- amorphous InGaZnO4, O atom (bonded to 2 In and 1 Ga; 3.38 Å from the defect) at an O vacancy (charge 0; the missing O was bonded to 1 In and 3 Zn; nearest metals Zn at 1.7 Å, Zn at 1.9 Å, In at 2.0 Å, Zn at 2.5 Å and Ga at 3.5 Å): r²SCAN (remark: such values missed their lab check; a learned potential made the glass; it may ionize in a larger cell; the sign means little, as η is near 1) NQCC C_Q for ¹⁷O 3.49 MHz, quadrupole asymmetry parameter η 0.95
- amorphous mixed oxide of indium, gallium and zinc in the atomic proportions 3:1:2, O atom (bonded to 3 In and 1 Ga at 1.87 to 2.52 Å), defect-free, quenched sample 1: r²SCAN (remark: such values missed their lab check; a learned potential made the glass; the sign means little, as η is near 1) NQCC C_Q for ¹⁷O -3.02 MHz, quadrupole asymmetry parameter η 0.91
- amorphous In-Ga-Zn oxide (In:Ga:Zn = 1:3:2), O atom (bonded to 2 Ga and 1 Zn; to 1 Ga and 3 Zn without the defect; 1.63 Å from the defect) at an O vacancy (charge +2; the missing O was bonded to 1 In, 1 Ga and 1 Zn; nearest metals Zn at 1.7 Å, Ga at 2.0 Å, In at 2.3 Å, Ga at 2.6 Å and Ga at 2.8 Å): r²SCAN (remark: such values missed their lab check; a learned potential made the glass) NQCC C_Q for ¹⁷O 3.37 MHz, quadrupole asymmetry parameter η 0.44
- amorphous mixed oxide of indium, gallium and zinc in the atomic proportions 2:1:1, O atom (bonded to 2 In, 1 Ga and 1 Zn; 2.76 Å from the defect) at interstitial H (charge -1; as a hydroxyl; nearest metals In at 2.5 Å, Zn at 2.5 Å, In at 2.6 Å, In at 2.6 Å and Zn at 2.7 Å): HSE06 on r2SCAN geometries (remark: such values missed their lab check; a learned potential made the glass; metals trap two of the electrons, and in HSE06 such forms are almost never as stable as charge +1) NQCC C_Q for ¹⁷O 4.47 MHz
- amorphous gallium-zinc oxide (5:1 Ga:Zn), O atom (bonded to 3 Ga; 3.39 Å from the defect) at an O vacancy holding one H (charge -1; as H on metal; the missing O was bonded to 2 Ga and 1 Zn; nearest metals Ga at 1.2 Å, Ga at 1.8 Å, Zn at 2.5 Å, Ga at 3.3 Å and Ga at 3.3 Å): LAK on r2SCAN geometries (remark: such values missed their lab check; a learned potential made the glass; metals trap two of the electrons, and in HSE06 such forms are almost never as stable as charge +1) NQCC C_Q for ¹⁷O 5.52 MHz